First-principles data

r2SCAN gives hexagonal calcium platinum gallium silicide (Ca₃PtGa₃Si₂) [P-62m] a ⟨q_Bader⟩(Ca) of 1.34 e, a ⟨q_Bader⟩(Pt) of -1.55 e, a ⟨q_Bader⟩(Ga) of 0.06 e and a ⟨q_Bader⟩(Si) of -1.32 e.
r2SCAN gives SrZrN2 [I-42d] a principal EFG component Vzz at the Sr site of 9.07 ×10²¹ V/m², a quadrupole asymmetry parameter for strontium of 0.00, a magnitude of e²qQ/h at the Sr site of 66.9 MHz, a highest nuclear quadrupole resonance frequency of strontium of 11.2 MHz, a principal EFG component Vzz at the Zr site of 8.33 ×10²¹ V/m² and a quadrupole asymmetry parameter for zirconium of 0.00.
r2SCAN+U gives double perovskite Ba₂MnMoO₆ a highest nuclear quadrupole resonance frequency of oxygen of 0.363 MHz.
r2SCAN gives tetragonal intermetallic PrZn₂Al₂ [I4/mmm] a Bader volume averaged over Pr sites of 21.7 Å^3, a Bader volume averaged over Zn sites of 22.6 Å^3 and a Bader volume averaged over Al sites of 14.6 Å^3.
r2SCAN with spin–orbit coupling predicts that Cs2CaGeCl6 [Fm-3m] has a r2SCAN+SOC band gap of 4.08 eV.
r2SCAN gives Ti4Cu2Ga5 [P2/m] a logarithmic derivative of the magnetic moment with respect to volume of 3.41 and a K of 123 GPa.
r2SCAN shifted to the HSE06 gap with spin–orbit coupling gives rhombohedral Pa₂PoO₇ [R-3m] a n(0) of 2.40, a high-frequency dielectric constant ε∞ of 5.74, a n at 589 nm of 2.49, a static electronic birefringence of 0.051, a refractive-index anisotropy at 589 nm of 0.061 and an Abbe number Vd of 19.
r2SCAN shifted to the HSE06 gap gives tetragonal LaAgOTe [P4/nmm] a n(0) of 2.72, a high-frequency dielectric constant ε∞ of 7.39, a n at 589 nm of 2.99, a static electronic birefringence of 0.059, a refractive-index anisotropy at 589 nm of 0.047 and a lowest photon energy with direct absorption coefficient α_dir ≥ 1 μm⁻¹ of 2.46 eV.
r2SCAN+rVV10 predicts that Ba6Sn7S20 [C2/c] has a VB1–VB2 splitting of 0.00 eV.
r2SCAN gives orthorhombic intermetallic V₂CoNi₆ [Fmmm] a Bader volume averaged over V sites of 9.2 Å^3, a Bader volume averaged over Co sites of 11.1 Å^3 and a Bader volume averaged over Ni sites of 11.5 Å^3.
r2SCAN gives orthorhombic uranium manganese phosphide (UMn₅P₃) [Pnma] an E_f of -0.7 eV/atom.
r2SCAN predicts that ThZnGe2 [I4/mmm] has an interband imaginary permittivity ε″ at 3 eV of 27 and an interband imaginary permittivity ε″ at 5 eV of 10.